Calculated properties

WAlO4 in C2/m, -2% biaxial strain in the (001) plane by r²SCAN → E(ε) − E(0) 10.86 meV atom⁻¹, mean in-plane stress σ∥ (positive = tensile) -8.859 GPa
delafossite AgAlO₂ in No. 166, under biaxial strain of +1.6% in the (0001) plane, other dimensions fixed by r²SCAN → E(ε) − E(0) 6.531 meV atom⁻¹, mean in-plane stress σ∥ (positive = tensile) 6.076 GPa
hafnium nitride Hf₃N₄ in No. 12, -1.5% biaxial strain parallel to (001) by PET-OMat-S (machine-learned potential) → E(ε) − E(0) 7.439 meV atom⁻¹, mean in-plane stress σ∥ (positive = tensile) -6.152 GPa
ordered Ba₀.₇₅Ca₀.₂₅Te in No. 65, -2% biaxial strain parallel to (001) by mBEEF → E(ε) − E(0) 6.690 meV atom⁻¹, mean in-plane stress σ∥ (positive = tensile) -1.275 GPa
Ag₂GaBSSe₃ in No. 1, +2% biaxial strain parallel to (001) by r²SCAN → E(ε) − E(0) 3.361 meV atom⁻¹, mean in-plane stress σ∥ (positive = tensile) 1.260 GPa
anti-K2NiF4-type Ca₄Bi₂O, shear strain of +3% between the [100] and [001] directions by r²SCAN+D3(BJ)-ATM → E(ε) − E(0) 2.086 meV atom⁻¹, τ_shear 0.855 GPa
alpha-SnS in Pnma, +2% biaxial strain in the (100) plane by r²SCAN → E(ε) − E(0) 4.230 meV atom⁻¹, mean in-plane stress σ∥ (positive = tensile) 1.308 GPa
CsK3Cl4 in Cmmm, +1.5% biaxial strain in the (010) plane by PET-OMAD-S (machine-learned potential) → E(ε) − E(0) 1.836 meV atom⁻¹, mean in-plane stress σ∥ (positive = tensile) 0.579 GPa